DFT results

PaAs in Fm-3m, wavelength: 633, thickness: 10 by DFT (r2SCAN) -> CIELAB chroma 17, flat-surface absorptance averaged over the solar spectrum 53 %, daylight transmittance at a film thickness of 10 nm 56 %, spectral width of the hyperbolic region 0.00 eV, difference in %R between polarizations (λ = 633 nm) 0 points